Simulation summary

## 4H-SiC (P63mc), N on C's site next to a vacancy of Si, 4H polytype, charge 0, spin 3/2, on the hexagonal site of C and the quasi-cubic site of Si, about Cs symmetry, nucleus: Si with 4 C at 1.84 to 1.89 Å, 1.84 Å from the atom with the most spin, mean of 3 alike
DD-PBE0 on HSE06 geometries results
remark: a state with opposed spins is lower; not HSE06's ground state; the isotropic part lacks core polarization
isotropic ²⁹Si hyperfine coupling a: 10.0 MHz
axial ²⁹Si hyperfine coupling b (A∥ = a + 2b): 0.11 MHz

## Si, substitutional As atom paired with F in an interstitial position, charge +1, spin 1/2, about Cs symmetry, nucleus: Si with 1 F at 1.84 Å, 2 Si at 2.32 Å and 1 As at 2.40 Å, with the most spin
PBEsol on HSE06 geometries results
remark: this charge is never the stable one; probably depends on the cell's size; the isotropic part lacks core polarization
isotropic ²⁹Si hyperfine coupling a: -125 MHz
axial ²⁹Si hyperfine coupling b (A∥ = a + 2b): -16.6 MHz

## β-Si3N4, interstitial Si, charge +1, spin 1/2, about S6 symmetry, nucleus: Si with 6 N at 2.51 to 2.53 Å and 6 Si at 2.84 to 2.85 Å, part of the defect and with the most spin
DD-PBE0 on HSE06 geometries results
remark: the isotropic part lacks core polarization
isotropic ²⁹Si hyperfine coupling a: 145 MHz
axial ²⁹Si hyperfine coupling b (A∥ = a + 2b): -96.8 MHz

## alpha-quartz SiO2 (P3221), F on O's site next to Ge on Si's site, charge 0, spin 1/2, about C1 symmetry, nucleus: Si with 4 O at 1.61 to 1.62 Å, 2.98 Å from the atom with the most spin
DD-PBE0 on HSE06 geometries results
remark: the isotropic part lacks core polarization
isotropic ²⁹Si hyperfine coupling a: 5.15 MHz
axial ²⁹Si hyperfine coupling b (A∥ = a + 2b): 0.40 MHz

## zinc-blende SiGe (F-43m), interstitial Si, an ordered alloy, charge -1, spin 1/2, about C1 symmetry, nucleus: Si with 1 Si at 2.37 Å and 3 Ge at 2.41 to 2.42 Å, 2.92 Å from the atom with the most spin
PBEsol on HSE06 geometries results
remark: the state is in doubt; probably depends on the cell's size; the isotropic part lacks core polarization
isotropic ²⁹Si hyperfine coupling a: -107 MHz
axial ²⁹Si hyperfine coupling b (A∥ = a + 2b): -2.02 MHz

## alpha-Al2O3, Si at the Al position paired with the Al vacancy, charge +1, spin 3/2, about C3 symmetry, nucleus: Si with 6 O at 1.77 to 1.87 Å, part of the defect, 3.8 Å from the atom with the most spin
HSE06 results
remark: the ground state is unsure; the isotropic part lacks core polarization
isotropic ²⁹Si hyperfine coupling a: 0.62 MHz
axial ²⁹Si hyperfine coupling b (A∥ = a + 2b): -0.16 MHz